DFT results

formula; case; functional; Hirshfeld charge at the TS geometry of the Ti atom taking part in the reaction [e]; Hirshfeld charge at the TS geometry of the N atom taking part in the reaction [e]
hydroxylated α-Al2O3(0001) with 15.3 bridging OH per nm²; reaction O-H* + TiCp(NMe2)3 → O-Ti(C5H5)(NMe2)2* + HNMe2 (first ligand exchange), 1.37 nm² supercell; r2SCAN+rVV10; 0.89; -0.18